Computed values

Compound  Space group  Theory  Energy separation between the two highest valence bands [eV]
CaCuScTeSe2  Cmcm  r2SCAN  0.12
La2CoScO6  Fm-3m  r2SCAN+U  0.00